First-principles data

DFT-r2SCAN gives TiNiRhSn (I-4m2) an unscreened Drude plasma frequency ħω_p of 1.57 eV, a smallest eigenvalue of the unscreened plasma frequency tensor of 1.18 eV, an energy of the lowest plasmon mode of 16.89 eV, a solar-weighted absorptance of an optically thick sample of 46 %, a fraction of daylight transmitted by a 10-nm-thick film of 20 % and a spectral extent of optical hyperbolicity of 0.00 eV.